DFT results

Compound  Symmetry  Theory  Volume [Å³ per atom]
SnPbGe2Si8  No. 1  LDA  22.0